Task: estimate the hybrid DFT (HSE06) result for F on O's site next to a vacancy of O in hexagonal La2O3 [P-3m1] (charge -3, spin 1, on the O site with 6 La at a mean 2.73 Å and the O site with 4 La at a mean 2.39 Å, about C1 symmetry, nucleus: La with 5 O at 2.35 to 3.01 Å and 1 F at 2.91 Å, with the most spin) (remark: hardly checked against measurements for such a metal; the ground state is unsure; the orbital term is left out, and may be large; the isotropic part lacks core polarization).
Answer: isotropic ¹³⁹La hyperfine coupling a 60.2 MHz and axial ¹³⁹La hyperfine coupling b (A∥ = a + 2b) -3.88 MHz

Q: What does PBEsol on HSE06 geometries give for the Y_{Hf}–La_{Hf} complex in o-hafnia [Pca21] (charge -1, spin 1/2, about C1 symmetry, nucleus: La with 8 O at 2.29 to 3.08 Å, part of the defect, 2.29 Å from the atom with the most spin) (remark: this charge is never the stable one; the electron may be partly the host's own; the isotropic part lacks core polarization)?
A: The isotropic ¹³⁹La hyperfine coupling a is 97.6 MHz and the axial ¹³⁹La hyperfine coupling b (A∥ = a + 2b) is 58.4 MHz.

Q: What does r²SCAN on HSE06 geometries give for the Ti_{Zr}–La_{Zr} complex in baddeleyite (zirconium dioxide) (charge -2, spin 1/2, about C1 symmetry, nucleus: La with 7 O at 2.27 to 2.48 Å, part of the defect, 3.8 Å from the atom with the most spin) (remark: hardly checked against measurements for such a metal; the isotropic part lacks core polarization)?
A: The isotropic ¹³⁹La hyperfine coupling a is 4.65 MHz and the axial ¹³⁹La hyperfine coupling b (A∥ = a + 2b) is 0.41 MHz.